Computed values

compound  system  functional  remark  result
m-Hf$_{0.5}$Zr$_{0.5}$O$_{2}$ (100) slab in vacuum (P21/c, 6 cation layers)  Hf and Zr on alternate atomic planes, top and bottom surfaces each with 1 × (2 Cl in place of one O) per 27 Å² cell  PBEsol on r²SCAN+rVV10 geometries  not checked against measurements  surface energy γ (mean of both faces, relative to the crystal and free HCl and H2O at 0 K) 0.9 J m-2; energy with respect to the bulk monoclinic (P21/c) phase and isolated HCl and H$_{2}$O molecules at 0 K 270.9 meV per cation; formation energy of the Cl-substituted slab from the clean slab and HCl with loss of H$_{2}$O, per O replaced by 2 Cl (negative if favourable) -1.281 eV; abs(E$_{vac}$(top face) − E$_{vac}$(bottom face)) 0.00 eV
free-standing ZrO$_{2}$ slab (parent phase: antipolar orthorhombic Pbca, orientation: (100), cation layers: 6)  indices for (a, b, c) = (10.1, 5.3, 5.1) Å, substitutional NH on O sites, 1 per 27 Å² on each side  r²SCAN on r²SCAN+rVV10 geometries  not checked against measurements  surface energy γ (mean of both faces, relative to the crystal and free NH3 and H2O at 0 K) 2.6 J m-2; energy with respect to the bulk monoclinic (P21/c) phase and isolated NH$_{3}$ and H$_{2}$O molecules at 0 K 770.0 meV per cation; polymorph energy of the bulk from which the slab was cut, measured from the monoclinic (P21/c) bulk 39.8 meV per cation; substitution energy relative to the clean slab, per O replaced by NH, with NH$_{3}$ as reactant and H$_{2}$O as by-product (negative if exothermic) 1.244 eV
free-standing (112) slab of tetragonal (P42/nmc) HfO$_{2}$ with 8 cation layers  orientation given for a 3.6 × 3.6 × 5.2 Å bulk cell, each surface carrying 3 adsorbed HF per 36 Å²  one-shot HSE06 on r²SCAN+rVV10 orbitals and geometries  not checked against measurements; it may have no barrier to the lower form; only metastable  surface energy γ (mean of both faces, relative to the crystal and free HF at 0 K) -1.0 J m-2; total energy referenced to the bulk monoclinic (P21/c) crystal and isolated HF molecules at T = 0 K -120.1 meV per cation; E$_{ads}$ per HF on the clean slab (negative if exothermic) -2.016 eV